Computed values

Formula, Symmetry, Case, Functional, Result, experimental value
CaMgZnWO6, R3, -, DFT-PBEsol, εs 23.2, -
wurtzite-kesterite Cu2ZnSiS4, -, "biaxial ε∥ = +1.2%, (100) plane", DFT-HSE06, "computed direct gap Eg,dir 2.985 eV", "unstrained Cu2ZnSiS4 (wurtz-stannite, Pmn21): smallest direct gap = 3.48 eV (single crystal, E parallel to c, extrapolated to 0 K, piezoreflectance)"